amorphous InGaZnO$_{4}$ with a surface OH density of 6.9 nm⁻², band of the bend of OH bonded to Ga (the lower in wavenumber of 2 such; one mode per cell) at the reacting site before the step O-H* + TiCl4 → O-TiCl3* + HCl, cell covering 1.2 square nanometres by DFT (PBEsol) (remark: not checked against measurements; one small patch, and a learned potential made the glass) → infrared band strength per cell for out-of-plane polarisation 22 km/mol
hydroxylated (101) face of α-cristobalite SiO$_{2}$ with 4.9 OH nm⁻² present as single silanols, band of the O-H stretch of weakly hydrogen-bonded OH bonded to Si (the higher in wavenumber of 2 such; 2 modes per cell) at the reacting site before the step Ge-O-H* + HfCl4 → Ge-O-HfCl3* + HCl (earlier: GeCl4 binds at O-H and loses Cl as HCl, then H2O replaces the grafted group's Cl with OH, releasing HCl (three times)), cell covering 1.6 square nanometres by DFT (PBEsol) (remark: not checked against measurements; rough, from few k-points) → per-cell infrared absorption intensity summed over x and y in the surface plane 690 km/mol
(111) face of silicon with one hydrogen atom chemisorbed on each outermost atom, band of the bend of SiH bonded to three Si (8 modes per cell) at the reacting site after the step Si-H* + SiMe3(NMe2) → Si-SiMe3* + HNMe2, cell covering 1.2 square nanometres by rev-vdW-DF2 (remark: not checked against measurements; the product may have lower forms) → infrared band strength per cell for out-of-plane polarisation 4.7 km/mol
amorphous Si$_{3}$N$_{4}$ at surface coverages of 4.3 nm⁻² for NH$_{2}$ and 4.3 nm⁻² for NH, band of the symmetric N-H stretch of weakly hydrogen-bonded NH2 bonded to Si (one mode per cell) at the reacting site before the step N-H* + SiMe3(NMe2) → N-SiMe3* + HNMe2, cell covering 1.2 square nanometres by DFT (PBEsol) (remark: not checked against measurements; one small patch, and a learned potential made the glass) → infrared band strength per cell for out-of-plane polarisation 5.1 km/mol